Calculated properties

* YBi(PO4)2 [I-4m2, no. 119], antisite Bi on the Y sublattice: r2SCAN with HSE06 band edges (remark: further charges may be stable) transition level ε(0/-4) measured from the VBM 4.87 eV, transition level ε(0/-4) measured down from the CBM 1.37 eV
* Tb3CuSiSe7 [P63, no. 173], H at an interstitial site: r2SCAN with HSE06 band edges (remark: further charges may be stable; 4f levels left out) transition level ε(+1/-1) measured from the VBM 1.00 eV, transition level ε(+1/-1) measured down from the CBM 1.35 eV